crystal & case & functional & mean Bader charge of Ga [e] & mean Bader charge of Si [e] & mean Bader charge of Be [e] & mean Bader charge of N [e] \\
\hline
rs-GaN with 25 cation% Be and 25 cation% Si & no applied stress, one SQS realization with cell contents Ga$_{24}$Be$_{12}$Si$_{12}$N$_{48}$ & r2SCAN+rVV10 & 1.75 & 3.14 & 1.73 & -2.10 \\